Computed values

## 1T-PdS2
rev-vdW-DF2 results
elastic constant C13: 38.61 GPa
elastic constant C33: 59.33 GPa
elastic constant C44: 34.59 GPa
Poisson's ratio (Hill): 0.259

## Ag3TaS3Te [R3m]
DFT-PBEsol results
elastic constant C13: 20.45 GPa
elastic constant C33: 33.00 GPa
elastic constant C44: 18.14 GPa
Poisson's ratio (Hill): 0.286
polycrystalline longitudinal sound velocity: 2.869 km s⁻¹
polycrystalline transverse sound velocity: 1.570 km s⁻¹

## Al2AgAuO4 [P-6m2]
DFT-PBEsol results
elastic constant C13: 90.11 GPa
elastic constant C33: 502.7 GPa
elastic constant C44: 25.22 GPa
Poisson's ratio (Hill): 0.333

## BaTaNO2 [P4/mmm]
DFT-r2SCAN results
elastic constant C13: 104.3 GPa
elastic constant C33: 448.1 GPa
elastic constant C44: 131.4 GPa
Poisson's ratio (Hill): 0.227
polycrystalline longitudinal sound velocity: 6.654 km s⁻¹
polycrystalline transverse sound velocity: 3.955 km s⁻¹

## HgZnS2 [P6_3mc]
DFT (LDA) results
elastic constant C13: 53.91 GPa
elastic constant C33: 133.8 GPa
elastic constant C44: 21.90 GPa
Poisson's ratio (Hill): 0.353
polycrystalline longitudinal sound velocity: 4.052 km s⁻¹
polycrystalline transverse sound velocity: 1.929 km s⁻¹

## GaAl4P5 [I-4m2], lattice parameters set to GaAl4As5 values
DFT-r2SCAN results
elastic constant C13: 30.08 GPa
elastic constant C33: 102.7 GPa
elastic constant C44: 58.80 GPa
Poisson's ratio (Hill): 0.156
polycrystalline longitudinal sound velocity: 7.029 km s⁻¹
polycrystalline transverse sound velocity: 4.487 km s⁻¹

## Li2SiTeO6 [R3]
DFT-r2SCAN results
elastic constant C13: 14.29 GPa
elastic constant C33: 119.0 GPa
elastic constant C44: 14.23 GPa
Poisson's ratio (Hill): 0.298

## SrAl2 [P6/mmm], lattice parameters set to SrGa2 values
DFT-PBEsol results
elastic constant C13: 35.93 GPa
elastic constant C33: 65.82 GPa
elastic constant C44: 33.56 GPa
Poisson's ratio (Hill): 0.279
polycrystalline longitudinal sound velocity: 5.723 km s⁻¹
polycrystalline transverse sound velocity: 3.170 km s⁻¹

## HfNF [R-3m]
DFT-PBEsol results
elastic constant C13: 135.9 GPa
elastic constant C33: 230.4 GPa
elastic constant C44: 99.04 GPa
Poisson's ratio (Hill): 0.344
polycrystalline longitudinal sound velocity: 5.222 km s⁻¹
polycrystalline transverse sound velocity: 2.545 km s⁻¹

## RbSbTe2 [R3m]
vdW-DF2 results
elastic constant C13: 15.61 GPa
elastic constant C33: 42.07 GPa
elastic constant C44: 13.40 GPa
Poisson's ratio (Hill): 0.276
polycrystalline longitudinal sound velocity: 2.991 km s⁻¹
polycrystalline transverse sound velocity: 1.664 km s⁻¹

## CsBe4P3 [P4/mmm]
DFT-PBEsol results
elastic constant C13: 25.63 GPa
elastic constant C33: 90.44 GPa
elastic constant C44: 40.40 GPa
Poisson's ratio (Hill): 0.189
polycrystalline longitudinal sound velocity: 5.936 km s⁻¹
polycrystalline transverse sound velocity: 3.676 km s⁻¹

## KLuS2 [P6_3/mmc]
DFT-r2SCAN results
elastic constant C13: 25.12 GPa
elastic constant C33: 89.16 GPa
elastic constant C44: 28.75 GPa
Poisson's ratio (Hill): 0.234
polycrystalline longitudinal sound velocity: 4.501 km s⁻¹
polycrystalline transverse sound velocity: 2.654 km s⁻¹